Crystal  Space group  System  Functional  Calculated band gap [eV]
TaF4  I4/mmm  -1% isotropic strain within the (001) plane  HSE06+D3(BJ)  0.00